First-principles data

Within PBEsol on HSE06 geometries, $\mathrm{Zr_{i}}$ in elemental silicon-I (charge +1, spin 3/2, about Td symmetry, nucleus: Si with 4 Si at 2.32 to 2.47 Å and 1 Zr at 2.53 Å, 2.53 Å from the atom with the most spin, mean of 4 alike) is found to have a net spin on the atom (in its Voronoi cell) of 0.074 electrons.